r2SCAN+rVV10 gives NiGa2Te4 [P1] a D(E_F) with spin-orbit interaction of 0.11 per eV per atom.

r²SCAN gives hexagonal Ru3CaB2 [P6/mmm] a site-projected magnetic moment of Ru of 0.47 μB.

r2SCAN+rVV10 gives triclinic RuRbHCl6 [P-1] an unsigned quadrupole coupling constant (QCC) of Ru of 171 MHz, a frequency of the uppermost Ru NQR line of 46.7 MHz, a principal EFG component V_zz at the H site of 0.52 ×10²¹ V/m², an EFG asymmetry parameter η at the H site of 0.27, an unsigned quadrupole coupling constant (QCC) of H of 0.036 MHz and a frequency of the uppermost H NQR line of 0.029 MHz.

r²SCAN gives monoclinic Pd5Te [C2/m] a mean Bader charge on palladium atoms of -0.10 e and a mean Bader charge on tellurium atoms of 0.50 e.